First-principles data

| Formula | Symmetry | Method | MCA constant [MJ/m³] | Magnetic anisotropy energy (MAE) [meV per magnetic atom] | μ₀H_a [T] | Magnetic hardness parameter √(K/(μ₀M_s²)) |
|---|---|---|---|---|---|---|
| orthorhombic Ni₁₄ZnGa | Amm2 | r2SCAN with spin–orbit coupling | 0.21 | 0.019 | 0.90 | 0.88 |